ordered AgGa₀.₅Al₀.₅ in Pmm2 by r2SCAN → volume 16.6 Å³ per atom